Within r²SCAN, an O atom (bonded to 1 In and 2 Ga at 1.84 to 2.20 Å) in a-InGaO (In:Ga = 1:5) (defect-free, melt-quenched sample 5) (remark: such values missed their lab check; a learned potential made the glass) is found to have a quadrupole coupling C_Q of ¹⁷O of 6.30 MHz and a field-gradient asymmetry η of 0.47.